PBEsol ΔSCF on r2SCAN+rVV10 geometries gives a surface Al atom (bonded to 5 O; 1.5 Å below the adsorbate-free surface's top heavy atom) beside reacted SiHMe3 (split into C2H7Si (on Al and O) and CH3 (on Al)) on bare (0001) surface of α-Al<sub>2</sub>O<sub>3</sub> (surface coverage 0.73 nm⁻²) (remark: its lab check passed, but had no case like this; other products may be lower) an Al 2p3/2 relative binding energy (substrate line set to zero) of 0.28 eV.
HSE06 ΔSCF on r2SCAN+rVV10 geometries predicts that a surface Al atom (bonded to 3 N, and to O of the adsorbate; 0.1 Å above the adsorbate-free surface's top heavy atom) beside intact adsorbed CO2 on clean AlN(10-10) surface (surface coverage 1.08 nm⁻²) (remark: its lab check passed, but had no case like this) has an Al 2p3/2 relative binding energy (substrate line set to zero) of 0.92 eV.
PBEsol ΔSCF on r2SCAN+rVV10 geometries gives a surface Al atom (bonded to 6 Ni and 2 Al, and to O of the adsorbate; 0.2 Å above the adsorbate-free surface's top heavy atom; one of 2 alike) beside intact adsorbed MoO2Cl2 on clean NiAl(110) surface (surface coverage 1.08 nm⁻²) (remark: its lab check passed, but had no case like this) an Al 2p3/2 relative binding energy (substrate line set to zero) of 0.39 eV.
PBEsol ΔSCF on r2SCAN+rVV10 geometries predicts that an Al atom (bonded to O and 2 C, and to 2 Ru of the surface) of intact adsorbed AlMe2(OiPr) on clean RuAl(110) surface (surface coverage 1.00 nm⁻²) (remark: not checked against measurements; at best metastable, as a reacted form is lower) has a core-level Al 2p3/2 binding-energy shift (relative to Al bonded to O and 2 C in gaseous AlMe2(OiPr), after adding the adsorbate-free surface's work function) of -1.90 eV.